Crystal  Space group  Theory  Theoretical E$_{gap}$ [eV]
NaRb$_2$TlBr$_6$  R$\bar{3}$, No. 148  HSE06  2.22
LaY$_2$Cu$_3$O$_6$  C2/m, No. 12  HSE06  3.83